DFT results

With r²SCAN, we obtain for ordered Mg0.4Cd0.4Hg0.2S0.2Se0.8 (space group Pm) (remark: doubtful: it includes the strain energy of another functional's geometry) an E_mix (ref. Cd4HgSSe4 and Mg4HgSSe4, both R3m) of 0.311 meV/atom.
Calculations on ordered Mg0.3Cd0.5Hg0.2S0.2Se0.8 (space group Pm) with LDA (remark: doubtful: it includes the strain energy of another functional's geometry) yield an E_mix (ref. Cd4HgSSe4 and Mg4HgSSe4, both R3m) of 7.592 meV/atom.